1. SiH2Cl2* dissociation into SiHCl2* and H* on Si-terminated TaSi2(10-12) with 7.9 preadsorbed Br atoms per nm², 1.53 nm² cell: rev-vdW-DF2 (remark: not checked against measurements; the surface itself rearranges; an adsorbed state may be short-lived; it may split as it lands; the layer rearranges into a higher form than its reference, and a lower one may exist; the layer has a lower arrangement that the search missed; may include a further rebuilding of the surface) reaction energy (each species adsorbed separately) 0.53 eV
2. amorphous SiOₓ with x = 1.75 (modelled as Si40O70), reaction Si-O + HCl → Si-Cl + H-O of one molecule with one Si-O bond, at one 1.62 Å bond picked as typical, with the attacked Si bonded to 4 O, and the leaving O to 2 Si at an angle of 127° to the bond: PBE0-D3(BJ) on r2SCAN+rVV10 geometries (remark: the same calculation in r2SCAN+rVV10 missed its lab check on reaction energies; the glass is a bond-switching model) reaction energy (from the free gas and the empty glass, negative if favourable) 1.18 eV
3. hydrogenated amorphous SiCN with 21 atomic percent hydrogen (simulated as Si46N32C26H28), reaction Si-N + HCl → Si-Cl + H-N of one molecule with one Si-N bond, at one 1.73 Å bond picked as typical, with the attacked Si bonded to 1 H, 2 N and 1 C, and the leaving N to 3 Si at angles of 123° and 126° to the bond: PBE0-D3(BJ) on r2SCAN+rVV10 geometries (remark: the same calculation in r2SCAN+rVV10 missed its lab check on reaction energies; the glass is a bond-switching model; other bonds change too; this glass's gap and easiest reactions may be those of defects; the molecule splits at another bond first; the attacked bond doesn't fully break) reaction energy (from the free gas and the empty glass, negative if favourable) 1.97 eV
4. *Si2H6 → *SiH3SiH2 + *H on Mo(321) predosed with silicon to 5.4 atoms nm⁻², 1.11 nm² cell: r2SCAN+rVV10//rev-vdW-DF2 (remark: not checked against measurements; an adsorbate has partly split; it may split as it lands; a bond is so stretched that an adsorbate may be little more than its pieces) reaction energy (each species adsorbed separately) -0.76 eV